CoNi4Cu [P4/mmm], (101) surface, 7.2 Å film
functional: DFT-r2SCAN
surface formation energy: 2.34 J/m²

ordered SrNi2Ge0.5Si0.5 (10-10) surface [P-3m1, trigonal], 7.0 Å film
functional: WC
remark: doubtful: it includes the strain energy of another functional's geometry
surface formation energy: 1.76 J/m²